## Li2BeSi (lithium beryllium silicide) (Imm2, no. 44)
r²SCAN results
calculated band gap: 0.5 eV

## MgCd3Zn2Te5Se (Cm, no. 8)
PBEsol results
calculated band gap: 0.6 eV

## BaBi4O6Br2 (I4/mmm, no. 139), chlorine at the oxygen position (next to 2 Bi), site fraction 1/12
OFR2 results
remark: doubtful
density of states within about 0.4 eV of the Fermi level: 0.088 states/eV per atom

## MgNiSi (magnesium nickel silicide) (P4/nmm, no. 129), neutral nickel on the magnesium site, 48-atom host supercell
HSE06 results
density of states within about 0.4 eV of the Fermi level: 0.392 states/eV per atom

## ordered Hf0.5Zr1.5N (Cmmm, no. 65), neutral interstitial hydrogen, 24-atom host supercell
r²SCAN results
largest shift of a host atom: 0.047 Å

## BaCaNi4Ge2 (P-6m2)
PET-OMat-S (machine-learned potential) results
bulk modulus: 68 GPa

## intermetallic PtAgCu5Al (11-20) surface (R3m, no. 160), film thickness 6.2 Å
HSE06 results
calculated band gap: 0.0 eV

## ordered InP0.5As0.5 (1 1 0) surface (Pmn2_1, no. 31), film thickness 8.2 Å
MGGAC results
electron affinity: 4.0 eV

## Rb2CrCl4 (I4/mmm)
HSE06 results
remark: doubtful
calculated band gap: 0.8 eV

## L12 TaCo3 (3 1 1) surface, film thickness 6.5 Å
optB88-vdW results
work function: 4.3 eV

## Ca4PAsBr2 (P2/m, no. 10), iodine at the bromine position (site 2 of 2), site fraction 1/8
DD-RSH-CAM results
calculated widest gap near the Fermi level: 2.658 eV
calculated gap between filled and empty levels: 2.658 eV

## Ti3Sn (Pm-3m), La substituting for Ti, 1 in 24
WC results
density of states within about 0.4 eV of the Fermi level: 1.458 states/eV per atom

## Co5PdHfGe4 (cobalt palladium hafnium germanide) (Amm2, no. 38)
PBEsol results
density of states within about 0.4 eV of the Fermi level: 0.730 states/eV per atom
energy of mixing from Co6HfGe4 and Pd6HfGe4 in the P-6m2 structure: 23.95 meV/atom

## intermetallic RbMgBi (1 0 0) surface (P4/nmm, no. 129), film thickness 7.4 Å
HSE06 results
mean distance to the nearest neighbour: 3.176 Å
distance between the film's outermost nuclei: 5.341 Å
shortest distance between two atoms: 2.833 Å

## Li2OsCl6 (lithium osmium chloride) (R-3, no. 148), tantalum at the osmium position, site fraction 1/4
LDA results
density of states within about 0.4 eV of the Fermi level: 0.419 states/eV per atom
spin polarisation near the Fermi level: -59.47 %
net spin moment of the cell: 5.001 μB
largest spin moment on one atom: 1.194 μB

## ordered MnP0.5As0.5 (0 1 0) surface (Pmn2_1, no. 31), film thickness 10.6 Å
LDA results
remark: doubtful: it includes the strain energy of another functional's geometry
surface energy: 2.4 J/m²

## Nb4GaGe (niobium gallium germanide) (P4/mcc, no. 124), (1 0 1) surface, film thickness 4.0 Å
r²SCAN results
mean distance to the nearest neighbour: 2.542 Å
distance between the film's outermost nuclei: 2.756 Å
shortest distance between two atoms: 2.456 Å

## K2PbSSe (P21/m), (010) surface, 6.5 Å film
MVS results
ionization potential: 4.1 eV

## Au2AsPO8 (P-4, no. 81)
PBEsol results
volume: 13 Å³ per atom

## ordered GaP0.625As0.375 (R3m, no. 160), neutral vacant phosphorus site (site 2 of 5), 48-atom cell, μ_i = μ_i(pure element)
PBEsol results
defect formation energy: 3.4 eV

## intermetallic Ni2AgSn (1 0 0) surface (Ama2, no. 40), film thickness 8.8 Å
rMS-RPBEl results
density of states within about 0.2 eV of the Fermi level: 0.721 states/eV per atom

## Y2RhSi2 (yttrium rhodium silicide) (C2/m, no. 12), neutral vacant rhodium site, 30-atom host supercell
PBEsol results
density of states within about 0.4 eV of the Fermi level: 0.659 states/eV per atom

## HfSn2S5Se (Cm)
rev-vdW-DF2 results
energy of formation: -0.8 eV per atom

## ordered Mg0.75Hg0.25S (Pmn2_1, no. 31)
r2SCAN0 results
calculated widest gap near the Fermi level: 4.240 eV
calculated gap between filled and empty levels: 4.240 eV

## ordered In0.5Ga0.5S0.5Se0.5 (1 0 0) surface (P2/m, no. 10), film thickness 14.2 Å
HSE06 results
calculated band gap: 0.0 eV

## Np2Pd2In (P4/mbm)
rVV10 results
remark: not the ground state; doubtful: the cells may be in different spin or electronic states, so their differences needn't come from the stated change
density of states within about 0.4 eV of the Fermi level: 2.055 states/eV per atom
spin polarisation near the Fermi level: 68.87 %

## Ag2VAsO6 (P-1, no. 2), niobium at the vanadium position, site fraction 1/4
B3LYP results
calculated widest gap near the Fermi level: 3.155 eV
calculated gap between filled and empty levels: 3.155 eV

## intermetallic Nb6Cr7 (10-11) surface (R-3m, no. 166), film thickness 8.3 Å
PBEsol results
density of states within about 0.2 eV of the Fermi level: 1.239 states/eV per atom

## TiPt4Ni3Si8 (titanium platinum nickel silicide) (Pm, no. 6), gold at the platinum position (site 2 of 4), site fraction 1/8
PBEsol results
density of states within about 0.4 eV of the Fermi level: 0.424 states/eV per atom

## intermetallic Ba4Ga (I4/m, no. 87)
PET-MAD-S 1.6 (machine-learned potential) results
bulk modulus: 13 GPa

## WO2F2 (Cc, no. 9), two-dimensional crystal, 2 layers thick
rev-vdW-DF2 results
electron affinity: 6.9 eV

## Hf2Ru (P4/mmm), (101) surface, 12.3 Å film
r2SCAN+SOC results
work function: 3.8 eV